Computed values

Within PBEsol, LiBGeSe4 [I-4] is found to have a mass density of 4.356 g/cm³, a mean nearest-neighbor separation of 2.176 Å, an a of 5.815 Å, a cell parameter along the c axis of 9.160 Å and a first-shell ⟨d⟩ at the Se site of 2.059 Å.

Within PBEsol, L12 Pt₃Zn is found to have a mass density of 18.56 g/cm³, a mean nearest-neighbor separation of 2.740 Å, an a of 3.875 Å and a mean Zn-site bond distance (CN = 12) of 2.740 Å. Experiment gives Pt3Zn (Pm-3m) a = 3.89 Å (L1_2, stable below about 800 C).